Calculations on Na2LiTlI4 (Cmmm) (+1% biaxial strain in the (010) plane) with DFT (LDA) (remark: without LO-TO splitting) yield a highest zone-center phonon frequency of 212 cm-1.

With DFT-r2SCAN, we obtain for RbSrCaO$_{6}$I (R3) a density of 4.481 g/cm³, a mean distance to the nearest neighbour of 2.075 Å, a lattice constant a of 6.221 Å, a lattice constant c of 14.47 Å, a mean distance from Sr to its 6 nearest neighbours of 2.539 Å and a mean distance from Ca to its 6 nearest neighbours of 2.427 Å.

Calculations on CaPbSO$_{6}$ (P312) with DFT-HSE06 yield a density of 5.614 g/cm³, a mean distance to the nearest neighbour of 1.808 Å, a lattice constant a of 5.110 Å, a lattice constant c of 4.909 Å and a mean distance from the Ca site to its 6 nearest neighbours of 2.412 Å.

Calculations on In$_{2}$Ga$_{2}$N$_{3}$Sb (R3m) (at 8 GPa) with DFT-HSE06 yield a calculated band gap of 0.00 eV.

Calculations on In5PAs4 (I-4m2) (+2.4% biaxial strain in the (001) plane, other dimensions held) with GFN1-xTB (tight binding) (remark: without LO-TO splitting) yield a highest zone-center phonon frequency of 310 cm-1.

Calculations on FeZn$_{3}$Te$_{4}$ (P$\bar{4}$2m) with HISS yield a net magnetic moment of 0.00 μB/atom.

Calculations on AgGeSb (P213) with DFT-PBEsol yield a lowest optical phonon at the zone centre (negative if imaginary) of 25.86 cm⁻¹.

With DFT-r2SCAN, we obtain for La$_{3}$GaO (P4/mmm) a density of states within about 0.2 eV of the Fermi level of 0.895 states/eV per atom, a Drude plasma energy (mean over directions) of 3.951 eV, a Drude plasma energy (in the basal plane) of 4.320 eV, a Drude plasma energy (along c) of 3.081 eV, a resistivity times mean free path, ρλ (mean over directions) of 13.70 10⁻¹⁶ Ω m² and a resistivity times mean free path, ρλ (in the basal plane) of 11.61 10⁻¹⁶ Ω m².

With DFT-r2SCAN, we obtain for Bi$_{2}$Si$_{2}$O$_{7}$ (C2/m) (at 12 GPa) a static dielectric constant of 15.7.

Calculations on 2H-ScCuO2 (P63/mmc) (-2% uniaxial strain along [0001]) with DFT-PBEsol yield an energy relative to the unstrained cell of 4.881 meV/atom and a uniaxial stress, positive in tension of -6.159 GPa.

Calculations on TiWS2Te2 (P-6m2) with r2SCAN+rVV10 yield a lowest optical phonon at the zone centre (negative if imaginary) of 30.57 cm⁻¹.

Calculations on NiAg7 (Fm-3m) with OFR2 yield a density of states within about 0.2 eV of the Fermi level of 0.292 states/eV per atom.

Calculations on NbCrN (P4/nmm) with LDA (VWN) yield a density of states within about 0.2 eV of the Fermi level of 0.378 states/eV per atom.

With DFT (LDA), we obtain for ScPt$_{2}$Zn (I4/mmm) (-1.5% uniaxial strain along [100]) a density of states within about 0.2 eV of the Fermi level of 0.286 states/eV per atom, a mean Fermi velocity of 7.416 10⁵ m/s, an energy relative to the unstrained cell of 1.629 meV/atom and a uniaxial stress, positive in tension of -2.143 GPa.

Calculations on SrPb4S5 (Immm) with DFT-r2SCAN yield a static dielectric constant of 151.1.

With optPBE-vdW, we obtain for PbCd$_{3}$Se$_{3}$Te (Pmm2) (+3% biaxial strain in the (010) plane) a volume of 35.2 Å³/atom.